Simulation summary

Within optB88-vdW//rev-vdW-DF2, the fragmentation of a C6 chain adsorbed on Ru(0001) into surface-bound CCCC and C2 (chain-C6: a chain of bare carbon atoms) (remark: not checked against measurements) is found to have a ΔE$_r$ (each adsorbed species calculated separately) of 0.04 eV.

the CHCHCHCC + O → CCHCHCC + OH reaction with all species adsorbed on Mo(111) was studied in RPBE//rev-vdW-DF2 (remark: not checked against measurements), where its ΔE$_r$ (each adsorbed species calculated separately) equals 0.44 eV.

Within ωB97M-V//r²SCAN+rVV10, the reaction [C2H3O2]* + Ta(NMe2)5 → NMe2* + [C2H3O2]Ta(NMe2)4 (Ta(NMe2)5 = pentakis(dimethylamido)tantalum) at a full inhibitor layer of acetic acid (bound by AcOH + OH* → C2H3O2* + H2O; 3.4 per nm²) on non-crystalline SiO$_2$ with 4.1 surface OH groups per square nanometer (in-plane cell area 1.45 nm²) (remark: not checked against measurements; one patch of a glass that a learned potential made; the slab has a lower form) is found to have an E(adsorbed products) − E(separated reactants) of -1.70 eV and an overall energy change of reaction from isolated reactants to isolated products of -0.82 eV.

The etch step (*Si)2(*SiH)SiCl + Cl(g) → Si-Cl-Si, with the radical bridging the two atoms whose bond has parted (Cl• breaking the Si-Si dimer bond) on dimer-reconstructed Si(100)-(2×1) surface with each dimer atom capped by one H (1.18 nm² slab cell) was studied in HSE06-D3(BJ)//r²SCAN+rVV10 (remark: not checked against measurements; its electronic state is in doubt; without the halogen atom's spin-orbit coupling), where its E(product) − E(separated reactants) equals -1.54 eV.

Within rev-vdW-DF2, the reaction RhCp(CO)2* → Rh(CO)2* + (Cp)* on Rh(211) (remark: this method puts whole depositions too far uphill; a bond is so stretched that an adsorbate may be little more than its pieces) is found to have a ΔE$_r$ (each adsorbed species calculated separately) of -0.16 eV.

Within optB88-vdW//rev-vdW-DF2, the reaction CH2NH2* → CHNH2* + H* on N/Ti-terminated TiN(100) (remark: not checked against measurements) is found to have a ΔE$_r$ (each adsorbed species calculated separately) of 1.24 eV.

the reaction Al(C2H5)2(hfac)* → Al(C2H5)(hfac)* + C2H5* on Al-terminated θ-CuAl2(001) (hfac: hexafluoroacetylacetonate) was studied in rev-vdW-DF2 (remark: this method puts whole depositions too far uphill), where its ΔE$_r$ (each adsorbed species calculated separately) equals -0.33 eV.

Within RPBE//rev-vdW-DF2, the Rh(CH$_2$CHCH$_2$)(CO)$_2$* fragmentation step giving Rh(CO)$_2$* + CH$_2$CHCH$_2$* on a RhAl(110) slab with an Al/Rh mixed termination (remark: this method puts whole depositions too far uphill) is found to have a ΔE$_r$ (each adsorbed species calculated separately) of -0.15 eV.

Within rev-vdW-DF2//r²SCAN+rVV10, the reaction Mo(CO)6 → Mo(CO)5* + CO at a full inhibitor layer of acetylacetone (enol) (bound by Hacac + OH* → C5H7O2* + H2O; 3.6 per nm²) on non-crystalline Al$_2$O$_3$ with 7.2 surface OH groups per square nanometer (in-plane cell area 1.11 nm²) (remark: not checked against measurements; a surface atom is drawn up, over an unknown barrier; one patch of a glass that a learned potential made; the slab has a lower form) is found to have an E(adsorbed products) − E(separated reactants) of 1.37 eV and an overall energy change of reaction from isolated reactants to isolated products of 1.37 eV.

The reaction AlH3(NMe3) → AlH3* + NMe3* (AlH3(NMe3) = trihydrido(trimethylamine)aluminium) on bare Cu(111) slab (in-plane cell area 0.88 nm²) was studied in r²SCAN+rVV10 (remark: not checked against measurements), where its E(adsorbed products) − E(separated reactants), with the surface annealed equals -1.72 eV.

the bond scission of adsorbed CF$_3$ that gives CF$_2$* and F* on iridium (111) was studied in optB88-vdW//rev-vdW-DF2 (remark: not checked against measurements), where its ΔE$_r$ (each adsorbed species calculated separately) equals 0.14 eV.

Within optB88-vdW//r²SCAN+rVV10, the reaction [C2H5O]* + MoCl5 → Cl* + [C2H5O]MoCl4* at a full inhibitor layer of ethanol (bound by EtOH → C2H5O* + ½ H2; 6.7 per nm²), less one molecule per cell, on bare W(110) slab (in-plane cell area 1.48 nm²) (remark: not checked against measurements; the reference layer relaxed to a lower form) is found to have an E(adsorbed products) − E(separated reactants) of -2.87 eV.

Within rev-vdW-DF2, the reaction IrCl(CO)3* + H* → Ir(CO)3* + HCl* on Al/Ir-terminated IrAl(110) (remark: this method puts whole depositions too far uphill) is found to have a ΔE$_r$ (each adsorbed species calculated separately) of 0.79 eV.

the elementary step AlCl4* + * → AlCl3* + Cl* on RuAl(100) with Al termination was studied in r²SCAN+rVV10//rev-vdW-DF2 (remark: this method puts whole depositions too far uphill), where its ΔE$_r$ (each adsorbed species calculated separately) equals 0.11 eV.

Within RPBE//rev-vdW-DF2, the reaction Ti(N(CH3)2)4* + H* → Ti(N(CH3)2)3* + HN(CH3)2* on Al-terminated γ-TiAl(110) (remark: this method puts whole depositions too far uphill) is found to have a ΔE$_r$ (each adsorbed species calculated separately) of -1.06 eV.

Within rev-vdW-DF2, Al–ligand bond cleavage on Al-terminated Al$_3$Ti(110) (Al(N(CH$_3$)$_2$)Br* → AlBr* + N(CH$_3$)$_2$*) (remark: this method puts whole depositions too far uphill) is found to have a ΔE$_r$ (each adsorbed species calculated separately) of 0.45 eV.

Within rev-vdW-DF2//r²SCAN+rVV10, the reaction O-H* + HfCp(NMe2)3 → O-Hf(C5H5)(NMe2)2* + HNMe2 (HfCp(NMe2)3 = (cyclopentadienyl)tris(dimethylamido)hafnium) at a full inhibitor layer of ethanethiol (bound by EtSH + OH* → C2H5S* + H2O; 3.3 per nm²), less one molecule per cell, on amorphous HfO2 with 6.7 OH per nm² (1.19 nm² cell) (remark: not checked against measurements; a spectator ligand has slipped on or left its metal; one patch of a glass that a learned potential made) is found to have an E(adsorbed products) − E(separated reactants) of -0.61 eV.

The etch step Br2(g) → Br (on 1 Mg) + Br (on 1 O) (Br2 breaking its Br-Br bond) on bare MgO(100) (1.41 nm² cell) was studied in HSE06-D3(BJ)//r²SCAN+rVV10 (remark: not checked against measurements; the product is barely a minimum), where its E(product) − E(separated reactants) equals -0.02 eV.

the reaction Al(N(CH3)2)I* → Al(N(CH3)2)* + I* on Al-terminated Al3Ta(110) was studied in r²SCAN+rVV10//rev-vdW-DF2 (remark: this method puts whole depositions too far uphill), where its ΔE$_r$ (each adsorbed species calculated separately) equals 0.79 eV.

Within RPBE//rev-vdW-DF2, the CHNCH* fragmentation step giving HCN* + CH* on a CoAl(110) slab with an Al/Co mixed termination (remark: not checked against measurements) is found to have a ΔE$_r$ (each adsorbed species calculated separately) of -1.33 eV.

Within RPBE//rev-vdW-DF2, surface decomposition of SiH$_2$Br* to SiH$_2$* + Br* on the Si termination of tetragonal-phase MoSi$_2$(112) (remark: not checked against measurements) is found to have a ΔE$_r$ (each adsorbed species calculated separately) of -0.37 eV.

Within r²SCAN+rVV10//rev-vdW-DF2, the reaction Ni(acac)2* → Ni(CH3C(O)CHC(CH2)O)(acac)* + H* on Si-terminated NiSi2(111) (acac: acetylacetonate) (remark: this method puts whole depositions too far uphill) is found to have a ΔE$_r$ (each adsorbed species calculated separately) of -0.80 eV.

the decomposition of adsorbed SiHOC(CH$_3$)(CHC(CH$_3$)(O)) to adsorbed SiOC(CH$_3$)(CHC(CH$_3$)(O)) and an adsorbed hydrogen atom on the silicon-terminated (011) surface of IrSi (indexed with b < a < c) was studied in r²SCAN+rVV10//rev-vdW-DF2 (remark: not checked against measurements), where its ΔE$_r$ (each adsorbed species calculated separately) equals 0.48 eV.

Within RPBE//rev-vdW-DF2, the reaction SiCl2CH3* → CH3* + SiCl2* on Co(0001) (remark: not checked against measurements) is found to have a ΔE$_r$ (each adsorbed species calculated separately) of 0.31 eV.